Calculated properties

Compound  Space group  Method  Remark  Result
AuCaSb  No. 186  r2SCAN  -  electric field gradient V$_{zz}$ at Au 30.9 ×10²¹ V/m²; electric field gradient asymmetry η at the gold nucleus 0.00
tetragonal BiOF(001) on top of half-Heusler TaRuSb(110)  -  r2SCAN+rVV10 with HSE06 band edges  this method missed its lab check  band offset CBM(BiOF) − CBM(TaRuSb) -0.86 eV